Hf2GaC in R-3m
functional: r²SCAN+rVV10
atomic volume: 16.0 Å³ per atom

GaAl4N2P3 in I-4m2
functional: SG4
atomic volume: 15.5 Å³ per atom